Simulation summary

At the r²SCAN level, Ti3O4Te2 (space group P-3m1) shows a density of states within about 0.2 eV of the Fermi level of 0.517 states/eV per atom.
At the r²SCAN level, CuNiTi2 (space group P21/m) shows a volume of 13.7 Å³ per atom.
At the PBE0 level, half-Heusler CoTiSb (uniaxial strain ∥ [110]: +1.2%) shows a calculated smallest direct gap of 3.174 eV.
According to LDA, ordered W0.5Mo0.5 (space group Imma) (initially C2/m) has a density of states within about 0.2 eV of the Fermi level of 0.540 states/eV per atom.
At the PBE level, ordered WS0.25Se1.75 (space group P3m1) ((0001) plane strained biaxially by +2.4%, remaining dimensions unchanged) shows an electron effective mass of 0.45 electron masses.
At the PET-MAD-S 1.6 (machine-learned potential) level, ZrTi2N3 (space group P2/m) shows a bulk modulus of 242 GPa.
According to PBE, TiCo6Sn3Si3 (space group P3m1) has a calculated band gap of 0.00 eV.
According to PBE, Cd2GaNbO6 (space group P4/mmm) (on the lattice of Pb2GaNbO6) (remark: doubtful) has a density of states within about 0.2 eV of the Fermi level of 0.033 states/eV per atom.
At the PBE level, PbInSr (space group Pnma) shows a density of states within about 0.4 eV of the Fermi level of 0.402 states/eV per atom.
According to PBE, AlGaIn4N6 (space group P3m1) ([11-20] axis strained by +2%, remaining dimensions unchanged) has a hole mass (harmonic mean over directions) of 0.151 m_e.
At the PBEsol level, La2CoO4 (space group I4/mmm) (+1% biaxial strain in the (001) plane) shows a density of states within about 0.2 eV of the Fermi level of 0.401 states/eV per atom, a spin polarisation near the Fermi level of -64.24 %, a largest spin moment on one atom of 1.507 μB, an energy relative to the unstrained cell of 1.852 meV/atom and a mean in-plane stress, positive in tension of 2.505 GPa. Experiment gives unstrained La2CoO4 (phase not stated) an ordered moment of 2.9 μB (single crystal, for Co, same in both magnetic phases, not corrected for zero-point reduction, neutron diffraction).
At the PET-OMat-S (machine-learned potential) level, HfTiZr2S8 (space group C222) (+3% biaxial strain in the (100) plane) shows an energy relative to the unstrained cell of 7.914 meV/atom and a mean in-plane stress, positive in tension of 1.765 GPa.